{"compound": "Hf5Ge4", "space_group": "P63/mcm", "method": "r2SCAN meta-GGA", "real part of the dielectric function at 633 nm": 7.3, "imaginary part of the dielectric function at 633 nm": 22}
{"compound": "GdVF6", "space_group": "Fm-3m", "method": "r2SCAN+U", "F 2p orbital occupancy per atom": 5.6, "fluorine 2p band centre (filled states only, valence band top at zero) [eV]": -4.69}